## Co1 Fe1(112̄0) slab (P6̄m2, No. 187), 5.0 Å thick
DFT (r2SCAN) results
vacuum work function: 4.22 eV

## cadmium selenide, (110)-cut slab, approx. thickness 8 Å, Te instead of the outermost Se
DFT (r2SCAN) results
vacuum work function: 4.76 eV

## Al1 B1 P2(1 0 0) slab (C2/m, No. 12), 5.9 Å thick
DFT (PBEsol) results
vacuum work function: 4.86 eV

## Co1 Mn1 Ni1 Pd1(1 1 0) slab (Pmm2, No. 25), 8.5 Å thick
revPBE results
vacuum work function: 4.36 eV

## PtPdGe2 (Pmc21), (010) surface, 6.2 Å film
DFT (PBEsol) results
vacuum work function: 4.92 eV

## gallium bismuthide, (110)-cut slab, approx. thickness 11 Å, As instead of the outermost Bi
DFT (PBEsol) results
vacuum work function: 4.54 eV

## Ca1 Ni1 P2 Zn1(1 0 0) slab (I4̄m2, No. 119), 3.9 Å thick
DFT (PBE) results
vacuum work function: 4.35 eV

## Mo2 S4 Se2 V1 (Cm, No. 8), atomically thin sheet, 2 monolayers
DFT (r2SCAN) results
remark: doubtful
vacuum work function: 5.57 eV

## zirconium disilicide(0 0 1) slab (Cmcm, No. 63), 9.1 Å thick
DFT (PBE) results
vacuum work function: 4.08 eV
experiment: ZrSi2 (Cmcm): work function = 3.95 eV

## Ni1 Si4 Ti1(1 0 1) slab (P4/mmm, No. 123), 9.5 Å thick
DFT (PBEsol) results
vacuum work function: 5.02 eV

## 1T-VS2 (P-3m1), sheet, 2 layers
r2SCAN+D3(BJ) results
vacuum work function: 5.62 eV

## Cu4 Nb1 Ti1(1 1 0) slab (Amm2, No. 38), 3.8 Å thick
DFT (r2SCAN) results
vacuum work function: 3.76 eV